First-principles data

According to DFT-PBEsol, TaIr₅ intermetallic in #12 has a calculated band gap of 0.00 eV.

According to HISS, Y2SnGe in Amm2 (1 + 1 superlattice) has a calculated band gap of 0.00 eV.

At the DFT (LDA) level, strontium cadmium indium silicide (Sr₄CdInSi₂) in #25 ((1+1) SL) shows a density of states within about 0.4 eV of the Fermi level of 0.626 states/eV per atom.

According to DFT (r2SCAN), IrRhCo₈ intermetallic in #10 ((1+1) SL) has a density of states within about 0.4 eV of the Fermi level of 0.884 states/eV per atom, a spin polarisation near the Fermi level of -62.06 % and a largest spin moment on one atom of 1.956 μB.

According to DFT (r2SCAN), ordered Ta₀.₅Nb₀.₅N in #25 ((1+1) SL) has a mean distance from Nb to its 3 nearest neighbours of 2.131 Å.

At the hybrid DFT (HSE06) level, ordered IrSnSe₀.₅S₀.₅ in #2 ((4+4) SL) shows a mean electron effective mass of 2.43 electron masses.

Measurements on Hf2Zn (I4/mmm) find a = 3.25, c = 11.21 Å (MoSi2 type). At the DFT (r2SCAN) level, Hf₂Zn intermetallic in #139 shows a density of 11.97 g/cm³, a mean distance to the nearest neighbour of 2.894 Å, a lattice constant a of 3.238 Å, a lattice constant c of 11.18 Å and a mean distance from Zn to its 14 nearest neighbours of 3.125 Å.

At the MACE-MPA-0 (machine-learned potential) level, Ti2Ru3BiSb in R3m (2 + 2 superlattice) shows a formation energy of -0.39 eV per atom.